CdSe₂ (space group Pbca), (011) facet | r²SCAN | surface energy σ: 0.32 J/m²
Cs₂PbGe (space group I4̄c2), (100) facet | r²SCAN | surface energy σ: 0.18 J/m²
GaS (space group P2/m), (001) facet | r2SCAN+rVV10 | surface energy σ: 0.13 J/m²
KInSb₄ (space group C2), (001) facet | r2SCAN+rVV10 | surface energy σ: 0.28 J/m²
Sc3B3N (space group C2/m), (021) surface | GGA-PBEsol | surface energy σ: 2.39 J/m²
Ni₃W₄S₈Br₆ (space group P312), (0001) facet | r2SCAN+rVV10 | surface energy σ: 0.13 J/m²
MgBeBN (space group P3̄m1), (101̄0) facet | r²SCAN | surface energy σ: 1.86 J/m²
Mg₃As₂I₁₂ (space group P2/m), (010) facet | r²SCAN | surface energy σ: 0.11 J/m²
NaCaIn₄N₄ (space group P2/m), (102̄) facet | r2SCAN+rVV10 | surface energy σ: 0.99 J/m²
V₂O₅ (space group Ama2), (101) facet | r²SCAN | surface energy σ: 0.31 J/m²
La₂ZrS₅ (space group Pnma), (211) facet | r2SCAN+rVV10 | surface energy σ: 0.93 J/m²
LiGa₂Ge₂ (space group I4̄2d), (112) facet, alt. termination | r²SCAN | surface energy σ: 0.65 J/m²